Simulation summary

* Sr3ZnO4 (201) surface (Cmmm), outermost layer O, subsurface Sr3ZnO2, from the bulk band edges: r2SCAN ionisation energy 4.47 eV
* Ca5(AsO4)3F (P-1), (101) surface, ending in half a plane of O over Ca, half a plane of O and O, from the bulk band edges: HSE06 ionisation energy 7.61 eV